[DFT (r2SCAN)] TiRb4O4 in P-1: magnetic moment per atom = 0.0 Bohr magnetons per atom
[DFT (r2SCAN)] RhMgF5 in C2/c: magnetic moment per atom = 0.0 Bohr magnetons per atom
[DFT (r2SCAN)] NbTb3O7 in Cmcm (remark: 4f moments left out): magnetic moment per atom = 0.0 Bohr magnetons per atom
[DFT (r2SCAN)] Al7Pt2Ti in I4/mmm: magnetic moment per atom = 0.0 Bohr magnetons per atom
[DFT (PBE)] PdCdTe in F-43m: magnetic moment per atom = 0.0 Bohr magnetons per atom
[r2SCAN+rVV10] AgRb2SbCl6 in P2_1/c: magnetic moment per atom = 0.0 Bohr magnetons per atom
[DFT (r2SCAN)] BeAg2Cl4 in R-3: magnetic moment per atom = 0.0 Bohr magnetons per atom
[r2SCAN+U] scheelite CeGeO4: magnetic moment per atom = 0.0 Bohr magnetons per atom
[DFT (r2SCAN)] InBa2SbO6 in Fm-3m: magnetic moment per atom = 0.0 Bohr magnetons per atom
[DFT (r2SCAN)] Ir3Sc2Si in P6_3/mmc: magnetic moment per atom = 0.0 Bohr magnetons per atom
[r2SCAN+rVV10] MgErNaCl6 in C2 (remark: 4f moments left out): magnetic moment per atom = 0.0 Bohr magnetons per atom
[r2SCAN+rVV10] La2Sb3Te in P-4m2: magnetic moment per atom = 0.0 Bohr magnetons per atom
[DFT (r2SCAN)] Pt3P2 in R-3m: magnetic moment per atom = 0.0 Bohr magnetons per atom
[r2SCAN+rVV10] Th6Ac3C7 in P-3m1: magnetic moment per atom = 0.1 Bohr magnetons per atom
[r2SCAN+rVV10] GaOCl in Pca2_1: magnetic moment per atom = 0.0 Bohr magnetons per atom
[DFT (r2SCAN)] Ni2Ce3B2N3 in I4/mmm: magnetic moment per atom = 0.2 Bohr magnetons per atom